At the r2SCAN+rVV10 with HSE06 band edges level, AgAlO2 (10-10) on top of Ba3In2O6 (001) shows a valence band step from Ba3In2O6 to AgAlO2 of -0.74 eV and a conduction band step from Ba3In2O6 to AgAlO2 of 0.02 eV.
At the r2SCAN+rVV10 with HSE06 band edges level, TbNiSb (110) on top of AgCd2GaS4 (100) (remark: 4f levels left out) shows a valence band step from AgCd2GaS4 to TbNiSb of 1.58 eV and a conduction band step from AgCd2GaS4 to TbNiSb of -0.20 eV.